{"formula": "amorphous Si3N4 slab bearing 4.3 NH2 and 4.3 NH per square nanometer of surface", "case": "band of the antisymmetric N-H stretch of hydrogen-bonded NH2 bonded to Si (one mode per cell) at the reacting site before the step N-H* + HfCl4 → N-HfCl3* + HCl, 1.2 nm² per periodic cell", "xc": "DFT (PBEsol)", "remark": "one small patch, and a learned potential made the glass", "bond length averaged over the stretching bonds [Å]": 1.019}
{"formula": "α-cristobalite SiO2(101) surface with 4.9 single silanol groups per nm²", "case": "band of the bend of OH bonded to Si (the 2nd highest in wavenumber of 3 such; one mode per cell) at the reacting site after the step O-H* + RuCpEt(CO)2 → O-Ru(C5H5)(CO)2* + C2H6, 1.6 nm² per periodic cell", "xc": "DFT (PBEsol)", "remark": "not checked against measurements; the product may have lower forms", "IR intensity per cell with the field normal to the surface [km/mol]": 9.3}
{"formula": "alpha-aluminum oxide", "case": "vacancy-C pair (V_Al–C_Al), charge +2, C1 but nearly C3 symmetry, local vibrational mode: the 3rd highest of 3, mostly of atoms other than the defect's C", "xc": "DFT (r2SCAN)", "remark": "its lab check passed, but had no case like this; the ground state's spin is unsure; a nearby empty level may soften the modes too much", "wave number within the harmonic approximation [1/cm]": 1092}
{"formula": "cubic diamond (carbon)", "case": "N-Mg pair (N_C–Mg_C), charge 0, Cs but nearly C3v symmetry, atom: the defect's N, with 3 C and 1 Mg as neighbours", "xc": "PBEsol at r²SCAN's lattice", "Einstein frequency along the stiffest axis (all other atoms fixed) [1/cm]": 939}
{"formula": "4H-SiC(0001), with one OH on each top Si atom", "case": "ordered monolayer of the aminosilane C10H12F5NSi (O-H* + R-SiMe2(NMe2) → O-SiMe2R* + HNMe2, R = pentafluorophenyl), packing density 3.05 molecules/nm², 2 per supercell", "xc": "rev-vdW-DF2", "remark": "not checked against measurements; on the hexagonally stacked one of this polytype's two terraces", "ΔE_rxn per molecule (vs uncoated surface + gas, negative if favourable) [eV]": 0.43, "SAM formation energy per area vs the unfunctionalized surface and gas-phase precursor (favorable when negative) [eV/nm²]": 1.3}
{"formula": "tetragonal titanium trialuminide", "sg": "I4/mmm", "case": "free-standing 1.33 nm diameter [110] nanowire, tI8 D0₂₂ lattice, 48 atoms per period along the axis, as Al36Ti12", "xc": "PBEsol on rescaled r²SCAN geometries", "highest atom-resolved magnetic moment [μB]": 0.89, "lowest signed atom-resolved magnetic moment (positive along the largest moment) [μB]": -0.53, "net total of the atom-resolved magnetic moments (48-atom cell) [μB]": 1.63}
{"formula": "aqueous Si–Si oxidation with ClO⁻ as the oxidant at the Si(OH)F-Si edge unit of a Si(100) cluster model (ten-atom Si cage, dangling bonds saturated with hydrogen)", "case": "reactants plus 3 explicit H2O, etchant conc. 1 M, multistep oxidative route", "xc": "ωB97M-V/C-PCM//B3LYP-D4", "remark": "this method missed its lab check; the change with temperature is unreliable; rough, as its top isn't a saddle; only the oxidant's O transfer was searched, and its Cl transfer may be much faster", "base-10 logarithm of the per-bond Eyring rate in s⁻¹ at 80 °C and an etchant concentration of 1 mol L⁻¹": 7.8}
{"formula": "hydroxylated anatase TiO2(001), with 4.7 terminal OH per nm²", "case": "C atom (in C3H6O; bonded to 3 H and C; one of 2 alike) of reacted acetone (turned into C3H7O2 (with OH from the slab, on Ti)), coverage 0.78 per nm²", "xc": "PBEsol ΔSCF on r²SCAN+rVV10 geometries", "remark": "not checked against measurements; the real surface's full reconstruction is left out; other products may be lower", "C 1s binding energy shift vs. C bonded to 3 H and C in gas-phase propan-2-one [eV]": -1.01}